Simulation summary

We ran B3LYP on tetragonal perovskite PTO (+1.5% uniaxial strain parallel to [110]) and found that its calculated bandgap energy is 3.58 eV.